{"compound": "initially bare amorphous HfO2, with O replaced by 2 Cl at 2.5 per nm²", "system": "recoil ejection of HfCl from the surface, kick along the outward normal to the group HfCl as a whole with ligands that it shared with its neighbours, which has 3 Hf-O, 3 Hf-Cl and 1 Cl-Hf bonds to the surface and whose Hf lies 3.63 Å below the highest atom, 1.19 nm² cell at 0 K, one trajectory after a recoil of 19.79 eV, the departing fragment being the kicked atoms with any ligands that hung on them, less any that have broken away", "method": "r2SCAN molecular dynamics", "remark": "may be off, as the trajectory didn't conserve energy well; a learned potential made the glass", "force pulling the departing fragment back (at 130.42 fs) [eV/Å]": 1.23, "force pulling the departing fragment back (at 163.42 fs) [eV/Å]": 3.68, "force pulling the departing fragment back (at 211.41 fs) [eV/Å]": -2.46, "force pulling the departing fragment back (at 256.41 fs) [eV/Å]": 2.49, "force pulling the departing fragment back (at 315.03 fs) [eV/Å]": -3.32, "force pulling the departing fragment back (at 361.02 fs) [eV/Å]": 0.56}